{"formula": "ordered In0.8Ga0.2P0.8Sb0.2", "sg": "Imm2, orthorhombic", "case": "at 1.5 GPa", "xc": "HSE06", "lowest optical phonon at the zone centre (negative if imaginary) [cm⁻¹]": 38.82}
{"formula": "MgS", "sg": "P63mc", "xc": "r2SCAN", "lowest optical phonon at the zone centre (negative if imaginary) [cm⁻¹]": 36.64}
{"formula": "hexagonal cadmium(II) telluride", "xc": "PBEsol", "lowest optical phonon at the zone centre (negative if imaginary) [cm⁻¹]": 27.16}
{"formula": "Mo2Ti3", "sg": "R-3m, rhombohedral", "case": "+1% biaxial strain in the (0001) plane", "xc": "HSE06", "lowest optical phonon at the zone centre (negative if imaginary) [cm⁻¹]": 134.2}
{"formula": "NbRb2SeCl5", "sg": "I4mm, tetragonal", "case": "at 2 GPa", "xc": "r2SCAN", "lowest optical phonon at the zone centre (negative if imaginary) [cm⁻¹]": 35.39, "mean electronic relative permittivity": 3.762, "long-wavelength refractive index (mean over directions)": 1.940}
{"formula": "CuRuHf2", "sg": "Fm-3m, cubic", "case": "+1.6% uniaxial strain along [110]", "xc": "PBEsol", "lowest optical phonon at the zone centre (negative if imaginary) [cm⁻¹]": 109.0}
{"formula": "Au2KSbSe4", "sg": "I-42m, tetragonal", "case": "on the lattice of KAg2SbSe4", "xc": "HSE06", "lowest optical phonon at the zone centre (negative if imaginary) [cm⁻¹]": -54.88}
{"formula": "IrTi", "sg": "Cmmm, orthorhombic", "case": "-0.75% biaxial strain in the (001) plane", "xc": "GAM", "lowest optical phonon at the zone centre (negative if imaginary) [cm⁻¹]": 94.93}